First-principles data

| compound | space group | system | functional | remark | net spin moment [Bohr magnetons per atom] | measured |
|---|---|---|---|---|---|---|
| monoclinic Al$_{2}$Cr$_{2}$HgO$_{7}$ | #15 | - | r2SCAN | - | 0.50 | - |
| tetragonal V$_{2}$K$_{3}$CsF$_{12}$ | #115 | - | r2SCAN | - | 0.11 | - |
| FeI$_{2}$ | - | two-dimensional (2D) nanosheet, isotropic in-plane strain of -2.4% | PBE | - | 1.33 | - |
| L10 MnPd | P4/mmm | - | PBEsol | not the ground state | 2.19 | - |
| monoclinic Mn$_{2}$CoNaO$_{6}$ | #12 | - | PBE+U | - | 0.60 | - |
| monoclinic NiNaO$_{2}$ | - | -3.6% biaxial strain in (001), no Poisson relaxation | LDA | - | 0.25 | - |
| trigonal SnVS$_{4}$ | #164 | -2% [1$\bar{1}$00] uniaxial strain | PBE+D3(BJ) | - | 0.17 | - |
| rhombohedral FeNi$_{3}$ | #166 | -3.6% [0001] uniaxial strain | r2SCAN | - | 1.21 | unstrained FeNi3 (Cu3Au type, Pm-3m): saturation moment per atom = 1.2 μB (0 K, ordered state) |
| trigonal ReWSSe$_{3}$ | #156 | - | r²SCAN+rVV10 | - | 0.15 | - |
| cubic Mn$_{2}$ZnTe$_{4}$ | #227 | +1.6% biaxial strain in (110), no Poisson relaxation | PBE | - | 1.13 | - |
| RuCoPtNi | Pmmm | - | MS2 | - | 1.13 | - |
| monoclinic CrLi$_{2}$O$_{2}$F | #12 | - | PBE+U | - | 0.00 | - |
| orthorhombic VCrSe$_{4}$ | #74 | at 2 GPa | PBE | - | 0.35 | - |
| tetragonal Pt$_{3}$Co$_{3}$Fe$_{2}$ | #115 | -2.4% [001] uniaxial strain | PBEsol | - | 1.49 | - |
| tetragonal MnVN | #119 | - | r2SCAN | doubtful | 0.45 | - |
| LaGdW2N6 | Amm2 | - | PBE+U | - | 0.70 | - |
| rhombohedral Ni$_{3}$PtCo$_{3}$ | #160 | - | PBEsol | - | 1.01 | - |
| tetragonal FeLaO$_{2}$S | #123 | - | WC | - | 0.67 | - |
| MnFeSSe | - | sheet, +2.4% uniaxial strain in its plane, at right angles to a shortest lattice vector, other dimensions held | PBEsol | doubtful | 0.29 | - |
| VSe$_{2}$ | - | two-dimensional (2D) nanosheet, isotropic in-plane strain of +0.8% | PBE | not the ground state; doubtful | 0.22 | - |
| hexagonal CrTiZrC | #187 | at the lattice parameters of ZrTiMoC | PBEsol | - | 0.57 | - |
| tetragonal RuFe | #129 | (001) in-plane biaxial strain of +1.5% | PBEsol | - | 1.08 | - |
| Zr2Mn3Si | Ama2 | - | PBE | - | 0.00 | - |
| Mn6SiSnC2 | P4/mmm | - | rSCAN | - | 1.39 | - |